Simulation summary

When CoGe4Mn2NiY2 in C222, no. 21 is calculated with PBEsol+DMFT, the largest lasting moment of a d shell in the paramagnet is 2.910 μB and the largest instantaneous moment of a d shell is 3.214 μB.
When Li2MnSnSe4 in I-4 (+1.5% biaxial strain in the (001) plane) is calculated with PBEsol+DMFT, the largest lasting moment of a d shell in the paramagnet is 4.810 μB and the largest instantaneous moment of a d shell is 4.830 μB.
When Ru2Ga3 in I4/mmm is calculated with PBEsol+DMFT, the largest lasting moment of a d shell in the paramagnet is 0.093 μB, the largest instantaneous moment of a d shell is 1.438 μB and the mass enhancement of the quasiparticles is 1.095.
When TiMn2Ga in Fm-3m is calculated with PBEsol+DMFT, the largest lasting moment of a d shell in the paramagnet is 2.014 μB and the largest instantaneous moment of a d shell is 2.732 μB.
We ran PBEsol+DMFT on ordered SrMnSn0.5Ge0.5 in Imma, no. 74 (remark: not the ground state) and found that its largest lasting moment of a d shell in the paramagnet is 3.427 μB and its largest instantaneous moment of a d shell is 3.583 μB.
We ran PBEsol+DMFT on Ca2RuZn3 in R-3m, no. 166 and found that its largest lasting moment of a d shell in the paramagnet is 0.055 μB, its largest instantaneous moment of a d shell is 1.325 μB and its mass enhancement of the quasiparticles is 1.054.
We ran PBEsol+DMFT on Hf2NPd in R3m, no. 160 and found that its largest lasting moment of a d shell in the paramagnet is 0.027 μB, its largest instantaneous moment of a d shell is 0.794 μB and its mass enhancement of the quasiparticles is 1.005.
We ran PBEsol+DMFT on Al4Mg4MnRu3 in Immm, no. 71 and found that its largest lasting moment of a d shell in the paramagnet is 2.906 μB and its largest instantaneous moment of a d shell is 3.138 μB.
We ran PBEsol+DMFT on Ta2Mn in I4/mmm and found that its largest lasting moment of a d shell in the paramagnet is 0.019 μB, its largest instantaneous moment of a d shell is 1.789 μB and its mass enhancement of the quasiparticles is 1.129.
We ran PBEsol+DMFT on W3Mo3Al2 in R32 and found that its largest lasting moment of a d shell in the paramagnet is 0.070 μB and its largest instantaneous moment of a d shell is 1.736 μB.
When ordered Hf0.5Zr0.5RuSb in P-4m2, no. 115 is calculated with PBEsol+DMFT, the largest lasting moment of a d shell in the paramagnet is 0.124 μB, the largest instantaneous moment of a d shell is 1.445 μB and the mass enhancement of the quasiparticles is 1.073.
When Br3ClK2Pd in Amm2, no. 38 is calculated with PBEsol+DMFT, the largest lasting moment of a d shell in the paramagnet is 0.000 μB and the largest instantaneous moment of a d shell is 0.803 μB.
When Co4PtNi in P6/mmm (at 6 GPa) is calculated with PBEsol+DMFT, the largest lasting moment of a d shell in the paramagnet is 1.100 μB, the largest instantaneous moment of a d shell is 1.714 μB and the mass enhancement of the quasiparticles is 2.723.
When WC-type niobium nitride (uniaxially strained by -1% along [11-20]) is calculated with PBEsol+DMFT, the largest lasting moment of a d shell in the paramagnet is 0.008 μB and the largest instantaneous moment of a d shell is 1.567 μB.
We ran PBEsol+DMFT on Cu3MgTi2 in P4/mmm, no. 123 and found that its largest lasting moment of a d shell in the paramagnet is 0.495 μB, its largest instantaneous moment of a d shell is 1.734 μB and its mass enhancement of the quasiparticles is 1.434.
We ran PBEsol+DMFT on CoNZn3 in P4/mmm, no. 123 (uniaxially strained by +2% along [001]) and found that its largest lasting moment of a d shell in the paramagnet is 0.467 μB, its largest instantaneous moment of a d shell is 1.447 μB and its mass enhancement of the quasiparticles is 1.759.
We ran PBEsol+DMFT on Ni2RhZn3 in P4/mmm, no. 123 and found that its largest lasting moment of a d shell in the paramagnet is 0.045 μB, its largest instantaneous moment of a d shell is 1.046 μB and its mass enhancement of the quasiparticles is 1.254.
We ran PBEsol+DMFT on GaHfMo in P4/nmm, no. 129 and found that its largest lasting moment of a d shell in the paramagnet is 0.018 μB, its largest instantaneous moment of a d shell is 1.741 μB and its mass enhancement of the quasiparticles is 1.048.
When Ge2LaRhZn in I-4m2, no. 119 is calculated with PBEsol+DMFT, the largest lasting moment of a d shell in the paramagnet is 0.056 μB, the largest instantaneous moment of a d shell is 1.147 μB and the mass enhancement of the quasiparticles is 1.049.
We ran PBEsol+DMFT on L12 MnPt3 in Pm-3m (-1% biaxial strain in the (111) plane) and found that its largest lasting moment of a d shell in the paramagnet is 3.929 μB and its largest instantaneous moment of a d shell is 4.040 μB.
We ran PBEsol+DMFT on MoGa in Cmcm and found that its largest lasting moment of a d shell in the paramagnet is 0.169 μB, its largest instantaneous moment of a d shell is 1.788 μB and its mass enhancement of the quasiparticles is 1.171.
When AuNi in Pm-3m, no. 221 is calculated with PBEsol+DMFT, the largest lasting moment of a d shell in the paramagnet is 0.391 μB, the largest instantaneous moment of a d shell is 1.010 μB and the mass enhancement of the quasiparticles is 2.669.
We ran PBEsol+DMFT on HfPtS6V in P3m1, no. 156 and found that its largest lasting moment of a d shell in the paramagnet is 0.987 μB, its largest instantaneous moment of a d shell is 1.945 μB and its mass enhancement of the quasiparticles is 1.845.
We ran PBEsol+DMFT on Ba2S2Te2Ti in I4/mmm, no. 139 (cell parameters taken from Ba2ZrS2Te2) and found that its largest lasting moment of a d shell in the paramagnet is 0.084 μB, its largest instantaneous moment of a d shell is 1.477 μB and its mass enhancement of the quasiparticles is 1.062.